RPBE ΔSCF on r2SCAN+rVV10 geometries predicts that a surface Ta atom (bonded to 5 N, and to O of the adsorbate; 0.4 Å below the adsorbate-free surface's top heavy atom) beside intact adsorbed OH on TaN(100) (cubic, clean, distorted) (adsorbed at a surface density of 0.65 × 10¹⁴ per cm²) (remark: its lab check passed, but had no case like this; the thin slab distorts; the surface is metastable, as it has a lower form; the slab is probably too thin, so it may be 0.4 eV off) has a Ta 4f7/2 chemical shift referenced to the substrate's own Ta 4f7/2 line of 0.19 eV.